DFT results

compound, space group, case, theory, remark, result
"Mg-Nb co-doped h-BN-like GaN (25% Mg, 12.5% Nb of cation sites), constrained to be planar", -, "unstressed, disorder represented by a single Ga₃₀Mg₁₂Nb₆N₄₈ quasirandom cell", DFT (LDA), not checked against measurements, total energy difference with respect to the wurtzite phase 189.5 meV per formula unit
cubic boron nitride, -, "Ga–vacancy defect pair (Ga_B–V_B), minimum-energy geometry along the jump path", hybrid DFT (HSE06), not checked against measurements, "algebraically smallest eigenvalue of P_ij, the elastic dipole tensor, in the -3 charge state with E_F at the valence-band edge (positive if the crystal expands) 24.4 eV; elastic dipole P_mid (intermediate eigenvalue, positive for outward expansion of the crystal), charge -3, E_F = VBM 35.9 eV; largest elastic dipole eigenvalue at charge -3, Fermi energy at the valence-band maximum (positive if the lattice expands) 40.0 eV"
wurtzite gallium nitride, "P6₃mc, No. 186", "B–B defect pair (B_Ga–B_Ga), charge +1, spin 1/2, about C1 symmetry, nucleus: B with 4 N at 1.60 to 1.66 Å, part of the defect, 1.6 Å from the atom with the most spin", hybrid DFT (HSE06), -, ¹¹B quadrupolar coupling constant C_Q -0.26 MHz; quadrupolar asymmetry parameter η_Q 0.25; atomic spin population (Voronoi partitioning) -0.012 electrons; local s-channel spin population (PAW-sphere projection) -0.005 electrons; l = 1 component of the spin population in the atom's PAW sphere -0.015 electrons
Si substituting for Ni at the coincidence interface of Pnma NiSi(010) with Ta-terminated WC-type TaN(0001), -, "5:19 surface-cell coincidence at 7.4° rotation, TaN strained by 3.5% and -3%, one antisite atom per 1.42 nm²", DFT (r2SCAN), "this method missed its lab check; an idealized interface, with no sites tried inside the TaN; a lower, rearranged form on a fracture surface isn't counted; the host has moments that may be an artifact; the conductor would break within itself first", "Rice–Wang ΔW per antisite atom segregated to the TaN fracture surface (negative if embrittling) -0.04 eV; ΔW_sep/A, antisite atom on the TaN fracture surface 0.00 J m⁻²"
gaseous AlBr3(C2H4)⁻, -, "doublet, anion of: tribromo(ethylene)aluminium", ωB97X-D3(BJ), -, q_Hirshfeld(Al) 0.31 e; Hirshfeld partial charge on each bromine atom -0.33 e; q_Hirshfeld(C2H4) -0.35 e; Hirshfeld ρ_s(Al) 0.07; per-atom Br Hirshfeld spin population 0.02; Hirshfeld spin population on the ethylene ligand 0.90
amorphous InGaZnO4 of low density (5.53 g/cm³), -, "O atom (bonded to 2 In and 2 Ga; 3.66 Å from the defect) at an O vacancy (charge +2; the missing O was bonded to 2 In and 1 Zn; nearest metals In at 2.2 Å, In at 2.4 Å, Zn at 2.6 Å, Zn at 3.7 Å and Zn at 3.7 Å)", DFT (r2SCAN), such values missed their lab check; a learned potential made the glass, ¹⁷O QCC (C_Q) 1.66 MHz; η_Q 0.20
hydroxylated (101) face of α-cristobalite (SiO₂) bearing 4.9 Q³ silanols per nm², -, "etch step (*CH2)(*O)2SiF + HF(g) + NH3(g) → (*CH2)(*O)SiF2 + *OH + NH3(g) (HF breaking the Si-O back bond, with NH3 as the proton's relay; CH2 in place of one of the site's O neighbours), cell area 1.63 nm²", HSE06-D3(BJ)//r²SCAN+rVV10, "r2SCAN+rVV10 missed its lab check on barriers; a lower adsorbed state, with the proton already passed, may exist", E(TS) − E(adsorbed reactants) 1.16 eV
gas-phase dissociation MoCp2F⁺ → MoCpF⁺ + Cp, -, -, ωB97M-V//ωB97X-D3(BJ), not checked against measurements, ΔE of dissociation at 0 K 4.01 eV
CH₂CH₂CCCHCHC* + O* -> CHCH₂CCCHCHC* + OH* on Ir (211), -, -, RPBE//rev-vdW-DF2, -, barrier height from the separately adsorbed reactants 1.53 eV
amorphous In-Ga-Zn oxide (In:Ga:Zn = 5:1:3), -, "In atom (bonded to 5 O; 3.78 Å from the defect) at interstitial H (charge -1; as H on metal; nearest metals In at 1.9 Å, In at 2.1 Å, Ga at 2.2 Å, Zn at 3.0 Å and Zn at 3.1 Å)", HSE06 on r²SCAN geometries, "such values missed their lab check, which had only other elements; a learned potential made the glass; usually not the lowest form at this charge", ¹¹⁵In quadrupolar coupling constant C_Q 242 MHz
gas-phase dissociation GaH(OMe)⁺ → GaH⁺ + OCH3, -, -, ωB97M-V//ωB97X-D3(BJ), not checked against measurements, ΔE of dissociation at 0 K 3.60 eV
amorphous Al₂O₃ film surface with an areal OH density of 7.2/nm², -, "Mo(CO)6 adsorbed on a full inhibitor layer of butanoic acid (bound by nPrCOOH + OH* → C4H7O2* + H2O; 4.5 per nm²), less one molecule per cell,, surface cell area 1.11 nm²", transition-state theory on ωB97M-V//r²SCAN+rVV10, not checked against measurements; one patch of a glass that a learned potential made; the reference layer relaxed to a lower form; the slab has a lower form; with estimated vibrations, molecular desorption activation energy from the local Arrhenius slope at 250 °C 0.86 eV; log10 of the molecular desorption rate constant in s⁻¹ at 150 °C 6.1; log10 of the molecular desorption rate constant in s⁻¹ at 250 °C 8.1; log10 of the molecular desorption rate constant in s⁻¹ at 350 °C 9.4
rutile TiO2 with 1 Zr for Ti in 8 formula units, -, "(110) film clamped to the lattice of IrO2, space group P1", r²SCAN+rVV10, not checked against measurements; for one orientation of the dopants, effective coordination number of Zr 5.7; Δr_max(Zr) from the ideal site 0.18 Å; Δr_max(O) from the ideal site 0.18 Å
isolated system of one neutral gallium atom and one neutral tantalum atom, -, "lowest-lying state found, measured from the free-atom dissociation limit", scalar-relativistic Hartree-Fock, "not checked against measurements; lacks spin-orbit coupling, which matters here", interatomic potential at 1.6 Å 14.61 eV; interatomic potential at 1.8 Å 6.236 eV; interatomic potential at 2 Å 2.121 eV; interatomic potential at 2.2 Å 0.211 eV; interatomic potential at 2.4 Å -0.507 eV
"Ge in bcc Mo at the Σ = 3 symmetric tilt boundary, GB plane (111), rotation axis [11̄0]", -, 1 solute atom per 0.69 nm², RPBE, only its sign in r2SCAN was checked against measurements, "Rice-Wang strengthening energy per solute atom (positive = strengthening, negative = embrittling), solute in its most stable site on either fracture surface -0.97 eV"
gas-phase oxidative addition of Si₂H₆ to Ir(CH₂CHCH₂)(CO)₂ to form Ir(CH₂CHCH₂)(SiH₃)₂(CO)₂, -, -, ωB97X-D3(BJ), -, "molar activation entropy from infinitely separated reactants along the singlet reaction path at 1 bar and 298 K -173.6 J/(mol K); ΔZPE‡ (singlet, relative to separated reactants) 6.3 kJ/mol"